{"formula": "SrPtZn2Si", "sg": "I4mm", "xc": "HSE", "DOS within ~0.2 eV of EF [states/eV per atom]": 0.258}
{"formula": "monoclinic ZnLi₂SiS₂Se₂", "sg": "C2", "xc": "r²SCAN", "electron effective mass m* [m0]": 0.25}
{"formula": "anatase-type zirconia", "case": "pressurized to 8 GPa", "xc": "GGA-PBEsol", "remark": "without LO-TO splitting", "highest Γ-point phonon frequency [cm-1]": 655, "expt.": "ZrO2 (monoclinic, P21/c) at ambient pressure: highest zone-centre phonon = 757 cm⁻¹ (highest Raman-active mode, Raman spectroscopy)"}
{"formula": "orthorhombic Ti₃TeSe", "sg": "Cmcm", "xc": "rVV10", "bulk modulus B0 [GPa]": 50}
{"formula": "monoclinic ScAlGe₂O₇", "sg": "C2", "xc": "TASK", "theoretical Eg [eV]": 6.01}
{"formula": "Zn7Se4S2Te", "sg": "Cm", "case": "+1.8% shear strain between [001] and [010]", "xc": "HSE", "theoretical minimum direct band gap [eV]": 1.861, "strain energy [meV atom⁻¹]": 0.934, "shear stress [GPa]": 0.725}
{"formula": "RhGa2In", "sg": "I-4m2", "xc": "GGA-PBEsol", "ΔEf [eV atom⁻¹]": -0.13}
{"formula": "tetragonal Mo₄RuNb₃", "sg": "P4/mmm", "xc": "MACE-MPA-0 (machine-learned potential)", "Voigt–Reuss–Hill shear modulus [GPa]": 67.03, "polycrystalline Young's modulus (Hill) [GPa]": 185.6, "c11 [GPa]": 395.4, "c12 [GPa]": 204.1, "c13 [GPa]": 194.8, "c33 [GPa]": 437.7}
{"formula": "trigonal TiWS₃Te", "sg": "P3m1", "xc": "PBEsol+SOC", "DOS within ~0.2 eV of EF [states/eV per atom]": 0.462, "largest atomic spin magnetic moment [μ_B]": 0.000}
{"formula": "LaYGaAl", "sg": "F-43m", "xc": "r²SCAN+D3(BJ)", "DOS within ~0.2 eV of EF [states/eV per atom]": 0.373, "Fermi-surface average of vF [10⁵ m/s]": 5.441}
{"formula": "orthorhombic AlAg₂Eu₂", "sg": "Immm", "xc": "SevenNet-0 (machine-learned potential)", "lowest Γ-point phonon frequency excluding acoustic modes (imaginary reported as negative) [cm-1]": 59.06}
{"formula": "orthorhombic Mo₂WTaP₄", "sg": "Amm2", "xc": "PET-OMat-S (machine-learned potential)", "lowest Γ-point phonon frequency excluding acoustic modes (imaginary reported as negative) [cm-1]": 103.0}